According to r2SCAN ΔSCF on HSE06 geometries, an O atom (bonded to 4 Hf at 2.08 to 2.25 Å; 2.6 Å from the defect's centre; 5.1 Å into the monoclinic HfO2 from the interface) at an O vacancy (charge -2; 5.9 Å into the monoclinic HfO2 from the interface) in a stack of m-HfO₂(001) on a-SiO₂ (remark: atoms' shifts narrowly missed their lab check; one small model of the interface) has a shift in the oxygen 1s binding energy from its average in the interior of the monoclinic HfO₂ in the structure without the defect of -0.09 eV. At the PBEsol ΔSCF on r2SCAN geometries level, an O atom (bonded to 1 H at 0.99 Å, 1 Ti at 2.04 Å and 2 Hf at 2.25 to 2.51 Å; bonded to the added H; 2.2 Å into the monoclinic HfO2(010) from the electrode's outer plane) at interstitial H (2.1 Å into the monoclinic HfO2(010) from the electrode's outer plane) in a stack of monoclinic HfO₂(010) slab contacted on both sides by TiN(001), with a surplus of 7.5 O atoms nm⁻² (remark: atoms' shifts narrowly missed their lab check; one small model of the interface) shows a ΔEB(O 1s) relative to the same atom in the defect-free system of 1.46 eV, an initial-state part of the defect-induced O 1s BE shift (same atom, with vs. without the defect) of 0.67 eV and an O 1s ΔBE, final-state part (with defect minus without, same atom) of 0.79 eV. At the PBEsol ΔSCF on HSE06 geometries level, an O atom (bonded to 1 Hf at 1.93 Å and 1 Zr at 1.99 Å with an angle of 102°; 2.4 Å from the defect's centre; 0.2 Å into the amorphous SiO2 from the SiO2/Hf0.5Zr0.5O2 interface nearest the channel's lower face) at interstitial H (charge -1; 2.2 Å into the amorphous SiO2 from the SiO2/Hf0.5Zr0.5O2 interface nearest the channel's lower face) in a stack of Hf₀.₅Zr₀.₅O₂/SiO₂ on a (001)-oriented silicon substrate (remark: atoms' shifts narrowly missed their lab check; one small model of the interface) shows a shift in the oxygen 1s binding energy from its average in the interior of the amorphous SiO₂ on the channel's upper face in the structure without the defect of -2.56 eV, an initial-state contribution to the O 1s core-level shift, referenced to the mean line in the defect-free amorphous SiO₂ on the channel's upper face of -1.27 eV and a final-state part of the O 1s CLS referenced to the defect-free amorphous SiO₂ mean line on the channel's upper face of -1.29 eV. At the HSE06 ΔSCF on r2SCAN geometries level, an O atom (of a hydroxyl; neighbours In at 2.11 Å (which has 5 O), Ga at 2.15 Å (5 O), In at 2.33 Å (6 O); H at 0.982 Å; 0.98 Å from the defect) at interstitial H (charge -1; as a hydroxyl; nearest metals Ga at 2.4 Å, Ga at 2.5 Å, In at 2.6 Å, In at 2.9 Å and Ga at 3.3 Å) in amorphous phase of In-Ga-Zn-O with 3:2:1 cation stoichiometry (remark: a learned potential made the glass; metals trap two of the electrons, and in HSE06 such forms are almost never as stable as charge +1; without the cell's charged background, about 0.2 eV higher per unit of positive charge) shows a ΔBE(O 1s) relative to the O mean in the defect-free film of 1.47 eV. At the r2SCAN ΔSCF on HSE06 geometries level, an O atom (bonded to 1 Al at 1.94 Å, 1 Ga at 2.10 Å and 2 Hf at 2.27 to 2.28 Å; bonded to the added Al; 0.9 Å into the amorphous InGa3Zn2O8 from the interface) at Al on Ga's site with added H (charge +1; 1.4 Å into the amorphous InGa3Zn2O8 from the interface) in a stack of a-HfO₂/a-InGa₃Zn₂O₈ stack (remark: atoms' shifts narrowly missed their lab check; one small model of the interface) shows a ΔEB(O 1s) relative to the same atom in the defect-free system of 0.25 eV. According to HSE06 ΔSCF, an O atom (bonded to 2 Si at 1.64 to 1.66 Å with an angle of 143°; 1.1 Å from the defect's centre; 2.2 Å into the Si from the interface) at a Si vacancy (charge +2; 2.1 Å into the Si from the interface) in a stack of SiO₂/Si(001) under 1.5% biaxial tension (remark: atoms' shifts narrowly missed their lab check; one small model of the interface; atoms move off their sites; includes this model's interface dipole) has an O 1s binding energy shift relative to the average inside the defect-free amorphous SiO₂ of -0.72 eV. At the HSE06 ΔSCF level, an O atom (bonded to 1 O at 1.48 Å and 2 In at 2.07 to 2.44 Å; 2.8 Å from the defect's centre; 5.8 Å into the amorphous InGa3Zn2O8 from the other interface) at interstitial O (charge 0; 6.4 Å into the amorphous InGa3Zn2O8 from the interface) in a stack of a-Al₂O₃/a-InGa₃Zn₂O₈ stack (remark: atoms' shifts narrowly missed their lab check; one small model of the interface; includes a wider rearrangement of the stack; atoms move off their sites) shows a ΔEB(O 1s) relative to the same atom in the defect-free system of 1.55 eV. At the LAK ΔSCF on r2SCAN geometries level, an O atom (neighbours Zn at 1.94 Å (which has 3 O), Zn at 1.97 Å (4 O), Zn at 2.04 Å (4 O), In at 2.14 Å (5 O); 2.63 Å from the defect) at interstitial H (charge -1; as H on metal; nearest metals Zn at 1.6 Å, Zn at 1.6 Å, Zn at 2.6 Å, Zn at 2.7 Å and Zn at 2.9 Å) in amorphous In-Zn mixed oxide with a molar In-to-Zn ratio of 1:5 (remark: not checked against measurements; a learned potential made the glass; the structure isn't a minimum in HSE06; usually not the lowest form at this charge; includes a lasting rearrangement of the glass; without the cell's charged background, about 0.2 eV higher per unit of positive charge) shows a ΔBE(O 1s) relative to the O mean in the defect-free film of -0.03 eV. At the PBEsol ΔSCF on HSE06 geometries level, an O atom (bonded to 1 Zn at 1.95 Å and 2 In at 2.07 Å; 5.7 Å from the defect's centre; 6.8 Å into the amorphous In3GaZn2O8 from the interface) at an O vacancy (charge 0; 6.8 Å into the amorphous In3GaZn2O8 from the interface) in a stack of a-Al₂O₃/a-In₃GaZn₂O₈ stack (remark: atoms' shifts narrowly missed their lab check; one small model of the interface; includes a wider rearrangement of the stack; atoms move off their sites) shows an O 1s binding energy shift relative to the average inside the defect-free amorphous In₃GaZn₂O₈ of -1.16 eV, an O 1s initial-state shift with respect to the average binding energy in the interior of the amorphous In₃GaZn₂O₈ without the defect of -1.14 eV and a core-hole relaxation contribution to the O 1s chemical shift vs. the defect-free a-In₃GaZn₂O₈ interior average of -0.02 eV. At the HSE06 ΔSCF level, an O atom (bonded to 1 N at 1.48 Å and 2 Al at 1.83 to 1.96 Å; bonded to the added N; 1.3 Å into the amorphous Al2O3 from the interface) at an O vacancy with added N (charge +4; spin moment 1 μB; 0.4 Å into the amorphous Al2O3 from the interface) in a stack of a-Al₂O₃/a-InGaZnO₄ stack (remark: atoms' shifts narrowly missed their lab check; one small model of the interface; the mean of any spin-split line; includes a wider rearrangement of the stack; an unsure alignment; atoms move off their sites; the passivant doesn't stay bonded at the defect) shows an O 1s binding energy shift relative to the average inside the defect-free amorphous Al₂O₃ of 2.71 eV. At the HSE06 ΔSCF level, an O atom (bonded to 3 Zr at 2.03 to 2.19 Å; 2.3 Å from the defect's centre; 1.5 Å into the amorphous ZrO2 from the interface) at an O vacancy (charge 0; 0.1 Å into the amorphous Al2O3 from the interface) in a stack of a-ZrO₂/a-Al₂O₃ stack (remark: atoms' shifts narrowly missed their lab check; one small model of the interface) shows a ΔEB(O 1s) relative to the same atom in the defect-free system of 0.15 eV. According to LAK ΔSCF on r2SCAN geometries, an O atom (neighbours Ga at 1.84 Å (which has 4 O), Zn at 2.13 Å (4 O), In at 2.24 Å (5 O), In at 2.57 Å (6 O); 2.79 Å from the defect) at an O vacancy holding one H (charge +1; as H on metal; the missing O was bonded to 1 Ga and 3 Zn; nearest metals Zn at 1.8 Å, Zn at 2.0 Å, Zn at 2.3 Å, Ga at 2.9 Å and Zn at 3.4 Å) in amorphous phase of In-Ga-Zn-O with 2:1:3 cation stoichiometry (remark: not checked against measurements; a learned potential made the glass; without the cell's charged background, about 0.2 eV higher per unit of positive charge) has a ΔBE(O 1s) relative to the O mean in the defect-free film of 0.26 eV. According to r2SCAN ΔSCF, an O atom (neighbours Ga at 1.80 Å (which has 4 O), In at 2.15 Å (6 O), In at 2.16 Å (6 O); 3.25 Å from the defect) at an O vacancy holding two H (charge 0; as two H on metals; the missing O was bonded to 2 In and 2 Ga; nearest metals Ga at 2.0 Å, Ga at 2.0 Å, In at 2.6 Å, In at 2.6 Å and Ga at 3.5 Å) in amorphous In-Ga mixed oxide with a molar In-to-Ga ratio of 2:1 (remark: not checked against measurements; a learned potential made the glass) has a ΔBE(O 1s) relative to the O mean in the defect-free film of 0.08 eV. According to LAK ΔSCF on r2SCAN geometries, an O atom (bonded to 2 Hf at 2.10 to 2.29 Å and 3 Ti at 2.14 to 2.40 Å; 3.3 Å from the defect's centre; 1.5 Å outside the electrode's outer plane that the polarization points towards) at F on O's site (3.8 Å into the orthorhombic Hf0.5Zr0.5O2 from the electrode's outer plane that the polarization points towards) in a stack of orthorhombic Hf0.5Zr0.5O2 between TiN(111) electrodes with 5.6 more O per nm² (remark: atoms' shifts narrowly missed their lab check; one small model of the interface; the oxide has a head-to-head domain wall) has a ΔEB(O 1s) relative to the same atom in the defect-free system of 0.05 eV. At the PBEsol ΔSCF on r2SCAN+rVV10 geometries level, an O atom (in C3H8AlO2; bonded to H and Al) of the adsorbed product of the step O-AlMe(OiPr)* + H2O → O-Al(OH)(OiPr)* + CH4 (earlier: AlMe2(OiPr) monomer binds at O-H and loses Me as CH4) on hydroxylated m-HfO₂(1̄11) with terminal and bridging OH coverages of 2.3 and 2.3 nm⁻² (surface coverage 0.76 nm⁻²) (remark: not checked against measurements; the product may have lower forms) shows an O 1s BE shift from O with 2 bonded H neighbors in H₂O vapor of -2.94 eV. According to r2SCAN ΔSCF on HSE06 geometries, an O atom (bonded to 1 C at 1.18 Å; bonded to the added C; 2.0 Å into the amorphous SiO2 from the interface) at interstitial C (charge -1; spin moment 1 μB; 1.1 Å into the amorphous SiO2 from the interface) in a stack of SiO₂ on (11̄00) 4H-SiC (remark: atoms' shifts narrowly missed their lab check; one small model of the interface; the mean of any spin-split line; includes a wider rearrangement of the stack; atoms move off their sites) has an O 1s binding energy shift relative to the average inside the defect-free amorphous SiO₂ of -0.70 eV. According to PBEsol ΔSCF on r2SCAN geometries, the antimony-arsenic pair (Sb_Ge–As_Ge) in rutile GeO₂ [P4₂/mnm] (charge 0, atom: O with 1 Ge at 1.83 Å, 1 Sb at 1.91 Å and 1 As at 2.14 Å, 1.9 Å from the defect) (remark: such values missed their lab check) has an O 1s XPS chemical shift relative to the defect-free host of -0.54 eV. At the r2SCAN ΔSCF level, an O atom (neighbours Zn at 1.99 Å (which has 4 O), Zn at 2.04 Å (4 O), In at 2.11 Å (4 O), In at 2.23 Å (6 O)) in amorphous phase of In-Ga-Zn-O with 2:1:1 cation stoichiometry (defect-free, melt-quenched sample 8) (remark: not checked against measurements; a learned potential made the glass) shows a ΔBE(O 1s) relative to the O mean in the defect-free film of 0.61 eV. At the r2SCAN ΔSCF on HSE06 geometries level, an O atom (bonded to 2 Si at 1.62 to 1.63 Å with an angle of 151°; 2.3 Å from the defect's centre; 0.3 Å into the amorphous Si4O5N2 from the interface) at interstitial H (charge +1; 1.3 Å into the Si from the interface) in a stack of Si4O5N2 on Si(001) (remark: atoms' shifts narrowly missed their lab check; one small model of the interface) shows a ΔEB(O 1s) relative to the same atom in the defect-free system of 0.70 eV. According to PBEsol ΔSCF on r2SCAN+rVV10 geometries, an O atom (in C5HF6O2; bonded to C, and to In of the surface; accepting an H bond from O; one of 2 alike) of reacted hexafluoroacetylacetone (enol) (split into C5HF6O2 (on In) and H (on O)) on OH-terminated bixbyite In₂O₃(111) with a bridging OH density of 3.4 nm⁻² (surface coverage 0.56 nm⁻²) (remark: not checked against measurements; other products may be lower) has an O 1s binding energy shift with respect to O bonded to C in Hhfac vapor of -2.58 eV. According to r2SCAN ΔSCF, an O atom (neighbours Ga at 1.80 Å (which has 4 O), Ga at 1.81 Å (4 O), Zn at 1.94 Å (4 O); 2.79 Å from the defect) at an O vacancy (charge +2; the missing O was bonded to 2 Ga and 1 Zn; nearest metals Zn at 2.2 Å, Ga at 2.7 Å, Ga at 3.3 Å, Ga at 3.5 Å and Zn at 3.5 Å) in amorphous Ga-Zn mixed oxide with a molar Ga-to-Zn ratio of 2:1 (remark: not checked against measurements; a learned potential made the glass; without the cell's charged background, about 0.2 eV higher per unit of positive charge) has a ΔBE(O 1s) relative to the O mean in the defect-free film of 0.39 eV. According to HSE06 ΔSCF on r2SCAN geometries, an O atom (neighbours Ga at 1.86 Å (which has 5 O), Ga at 1.90 Å (5 O), In at 2.09 Å (5 O)) in amorphous In-Ga oxide (In:Ga = 1:2) (defect-free, quenched sample 8) (remark: not checked against measurements; a learned potential made the glass) has a ΔBE(O 1s) relative to the O mean in the defect-free film of -0.50 eV. According to HSE06 ΔSCF, an O atom (bonded to 2 Si at 1.60 to 1.64 Å with an angle of 150°; 3.0 Å from the defect's centre; 4.2 Å into the amorphous SiO2 from the interface) at interstitial H (charge -1; 4.5 Å into the amorphous SiO2 from the interface) in a stack of SiO₂/Si₀.₇₅Ge₀.₂₅(001) strained to Si (remark: atoms' shifts narrowly missed their lab check; one small model of the interface; the alloy is an ordered stand-in) has an O 1s binding energy shift relative to the average inside the defect-free amorphous SiO₂ of -1.11 eV. According to LAK ΔSCF on r2SCAN geometries, an O atom (of a hydroxyl; neighbours Zn at 2.00 Å (which has 4 O), In at 2.24 Å (5 O), In at 2.52 Å (5 O); H at 0.992 Å; 0.99 Å from the defect) at an O vacancy holding two H (charge +2; as one H on metal and a hydroxyl; the missing O was bonded to 3 In and 1 Zn; nearest metals In at 2.1 Å, In at 2.2 Å, Zn at 2.7 Å, In at 2.7 Å and Zn at 2.9 Å) in amorphous In-Ga-Zn oxide (In:Ga:Zn = 3:1:1) (remark: a learned potential made the glass; without the cell's charged background, about 0.2 eV higher per unit of positive charge) has a ΔBE(O 1s) relative to the O mean in the defect-free film of 1.41 eV.